Computed values

compound, symmetry, system, functional, mean distance to the nearest neighbour [Å], distance between the film's outermost nuclei [Å], shortest distance between two atoms [Å]
delta-WN, P-6m2, "(11-20) surface, 5.7 Å film", GGA-PBE, 2.106, 4.132, 2.087
zinc-blende CdS, F-43m, "(110) surface, 8.2 Å film", GGA-PBEsol, 2.464, 6.531, 2.449